Computed values

formula; symmetry; method; result
PbCuIrO5; C2/c; r²SCAN; net magnetization 0.00 μB/atom
As₂BaLi₄; R3̄m, #166; r²SCAN shifted to the HSE06 gap; "calculated E_onset − E_g 0.82 eV; threshold energy for direct absorption of 10 per micrometer 2.16 eV; α at 589 nm (direct transitions only) 4.2 per μm; ideal solar cell efficiency for a 0.5 μm thick absorber with direct absorption only 12.1 %"